Computed values

Compound  Symmetry  Case  measured  Theory  Result
Ti2RuFe  P4/mmm  -  -  MACE-MPA-0 (machine-learned potential)  minimum optical phonon frequency ω_min at the Γ point (imaginary modes negative) 155.4 cm⁻¹
zinc-blende CdSe  F-43m  +1.5% biaxial strain in the (111) plane, other dimensions held  unstrained CdSe (zincblende, F-43m): band gap 1.7 eV (300 K)  PBE  computed direct band gap 0.496 eV